DFT results

Task: estimate the r²SCAN result for Li₃NbO₄ (space group C2/m).
Answer: hole mass 24° off [101] 1.4 m_0, hole effective mass along the b axis 1.5 m_0 and hole mass 12° off [101̄] 8.0 m_0